Task: estimate the DFT (PBEsol) result for Hf2TiSiC4 (P3m1) (at 4 GPa).
Answer: average volume per atom 13.4 Å^3/atom

Q: What does PET-OMat-S (machine-learned potential) give for Hf3ZrTa4N4 (I4mm)?
A: The S-wave velocity of the polycrystalline material is 2.756 km/s and the θ_D from the mean sound velocity is 377.3 K.

Q: What does WC give for AlB2PAs2 (Imm2) (+1% uniaxial strain along [010])?
A: The calculated minimum vertical band gap is 1.144 eV.

Q: What does r2SCAN meta-GGA give for Mo5Pt (Cmmm) (on the lattice of V5Pt)?
A: The electronic DOS in a window of about ±0.2 eV centered on the Fermi energy is 0.913 states/eV per atom.

Task: estimate the r2SCAN meta-GGA result for Mg2Zn2S3Se (P3m1).
Answer: calculated band gap 2.46 eV

Task: estimate the r2SCAN meta-GGA result for TlLaSTe (R3m) (remark: doubtful).
Answer: conduction-band effective mass 0.98 mₑ

Task: estimate the HSE06 hybrid DFT result for Rh2Ga2Ge (P-3m1).
Answer: calculated band gap 0.00 eV

Task: estimate the DFT (PBEsol) result for ScHfZr2N (P4/mmm) (remark: without LO-TO splitting).
Answer: highest-frequency Γ mode without LO–TO splitting 517 cm-1

Q: What does DFT (PBEsol) give for CrCu3Te2Se2 (Cmm2)?
A: The incompressibility is 36 GPa.

Q: What does DD-RSH-CAM give for CsMgAuSe2 (P2/c)?
A: The calculated minimum vertical band gap is 3.999 eV.

Q: What does BEEF-vdW give for TiPt2Se5Te (Cm) (at 6 GPa)?
A: The average volume per atom is 21.5 Å^3/atom.

Q: What does DFT (PBEsol) give for TiPtAl2 (P4/mmm)?
A: The E_form is -0.79 eV per atom.

Q: What does HSE06 hybrid DFT give for Ba3As2O8 (R-3m) (at the lattice parameters of Ba3Ta2O8)?
A: The calculated minimum vertical band gap is 5.967 eV.

Task: estimate the DFT (PBEsol) result for LiAg2NbSe3S (Cm).
Answer: incompressibility 19 GPa

Task: estimate the HISS result for CdEr3N (Pm-3m).
Answer: net magnetization 1.82 Bohr magnetons per atom

Task: estimate the PBEsol+D3(BJ) result for F (I4/m) (remark: without LO-TO splitting).
Answer: highest-frequency Γ mode without LO–TO splitting 937 cm-1